Computed values

* monoclinic Y6CN2 in C2/m: r2SCAN+rVV10 Wad on Mg(0001) (r²SCAN+rVV10) 1.76 J m-2
* η-Ti4Co2O, partner: Mg(0001): r2SCAN+rVV10 Wad on Mg(0001) (r²SCAN+rVV10) 3.12 J m-2
* Y5C2Te3 in P63/mmc, partner: Mg(0001): r2SCAN+rVV10 Wad on Mg(0001) (r²SCAN+rVV10) 1.56 J m-2
* hexagonal HoPtAl in P-62m, partner: Mg(0001), face: (1 0 0): r2SCAN+rVV10 Wad on Mg(0001) (r²SCAN+rVV10) 1.99 J m-2, adhesion-to-cohesion ratio for contact with magnesium (0001) at the r²SCAN-rVV10 level 1.41
* rhombohedral NaPaN2 in R-3m, partner: Mg(0001): r2SCAN+rVV10 Wad on Mg(0001) (r²SCAN+rVV10) 0.37 J m-2
* KY3ThCoNi2C9 in Pmn21: r2SCAN+rVV10 Wad on Mg(0001) (r²SCAN+rVV10) 0.42 J m-2, adhesion-to-cohesion ratio for contact with magnesium (0001) at the r²SCAN-rVV10 level 0.29
* triclinic Ho4Pt9Al24 in P-1, partner: Mg(0001): r2SCAN+rVV10 Wad on Mg(0001) (r²SCAN+rVV10) 1.62 J m-2, adhesion-to-cohesion ratio for contact with magnesium (0001) at the r²SCAN-rVV10 level 1.14, Mg(0001) interface energy σ_int from r2SCAN+rVV10 0.69 J m-2
* tetragonal YNi2Si2 in P4/nmm, partner: Mg(0001): r2SCAN+rVV10 Wad on Mg(0001) (r²SCAN+rVV10) 2.59 J m-2, adhesion-to-cohesion ratio for contact with magnesium (0001) at the r²SCAN-rVV10 level 1.83
* η-carbide-type Hf4Ni2O, partner: Mg(0001): r2SCAN+rVV10 Wad on Mg(0001) (r²SCAN+rVV10) 2.69 J m-2, adhesion-to-cohesion ratio for contact with magnesium (0001) at the r²SCAN-rVV10 level 1.90
* tetragonal Gd4Cu2O in I4/mmm: r2SCAN+rVV10 Wad on Mg(0001) (r²SCAN+rVV10) 1.61 J m-2, Mg(0001) interface energy σ_int from r2SCAN+rVV10 0.31 J m-2, adhesion-to-cohesion ratio for contact with magnesium (0001) at the r²SCAN-rVV10 level 1.14